| Compound | Space group | Case | Theory | Result |
|---|---|---|---|---|
| Ca9CdO10 | No. 65 | gap: HSE06, wavelength: 589, thickness: 500 | r²SCAN with independent particles and HSE06's gap | polarization anisotropy of the absorption onset 0.00 eV; linear absorption coefficient at a wavelength of 589 nm 0.00 per μm; theoretical maximum solar cell efficiency for a film 500 nm thick 0.0 %; independent-particle electronic dielectric constant 3.49; V_d 35.1 |
| (1 0 1) LaNiZn surface | No. 62 | - | RPBE | RPBE molecular adsorption energy of N2 -0.51 eV |
| SnNb5S12 | No. 51 | - | r²SCAN+rVV10 | total magnetic moment per atom 0.00 μ_B/atom |
| Mg4Rh7As6 | No. 229 | - | r2SCAN meta-GGA | K_0 149 GPa |
| Tl2GeO3 | No. 2 | - | HSE06 hybrid DFT | V/N 20.4 A^3/atom |
| AlSiCN | No. 156 | - | r²SCAN+rVV10 | theoretical density 3.25 g/cm3; decomposition energy ΔE_d (compound minus competing phases) 39 meV atom⁻¹; atomization energy per atom 6.23 eV per atom |
| (1 0 -1) Ca2ZrSnN4 surface | No. 13 | - | r²SCAN+D3 | surface energy per unit area 1.29 J/m2 |
| Ca7AgGe7(PF6)F42 | R3 | - | derived from HSE06, and from the study of self-trapping (r²SCAN, with the carrier's self-interaction removed) | calculated band gap E_g less the depth of the STH state 2.51 eV |